Computed values

r²SCAN gives C on O's site next to C on Si's site in α-quartz SiO2 (P3221) (charge +2, C1 symmetry) an interatomic distance d_C–O averaged over 2 O atoms adjacent to one member of the defect's C pair of 1.257 Å, a smallest bond length r(C–O) at the defect centre of 1.253 Å and a total spin moment m$_{spin}$ of 0 μB.

RPBE at r²SCAN's lattice predicts that C on O's site next to Si on Hf's site in monoclinic HfO2 (P21/c) (charge +2, at a 3-fold site of O, C1 symmetry) has a mean C–O distance (defect C to 2 O neighbours) of 1.460 Å and a mean Si–O distance (defect Si to 2 O neighbours) of 1.765 Å.